Calculated properties

| Formula | Case | Functional | Remark | Result |
|---|---|---|---|---|
| β-Si3N4(0001) with 6.0 NH2 and 6.0 NH per nm² | band of the symmetric N-H stretch of weakly hydrogen-bonded NH2 bonded to Si (4 modes per cell) at the reacting site before the step N-MoF5* + NH3 → N-MoF4(NH2)* + HF (earlier: MoF6 binds at N-H and loses F as HF; one surface proton had also moved), 1.5 nm² cell | r2SCAN+rVV10 | such values missed their lab check in r2SCAN+rVV10; rough for a hydrogen-bonded group | anharmonic wavenumber (Morse estimate) 3361 cm-1 |
| F loss from FeF2(CO)3⁺ to give FeF(CO)3⁺ in the gas phase | - | ωB97M-V//ωB97X-D3(BJ) | not checked against measurements; a ground state's spin is unsure | dissociation energy at 0 K 2.74 eV |
| conversion of Al(N(CH3)2)2 and RuF5 into Al(N(CH3)2)2F and RuF4 (all adsorbed) on the aluminum-terminated (100) face of RuAl | - | rev-vdW-DF2 | this method puts whole depositions too far uphill | reaction energy (each species adsorbed separately) -2.72 eV |
| substitutional S on the Si sublattice at the (211) twin boundary in C11b WSi2 | 0.85 nm² per solute atom | r²SCAN | not checked against measurements | segregation energy from a substitutional site in bulk WSi2 (negative if bound) (most stable site) -1.40 eV |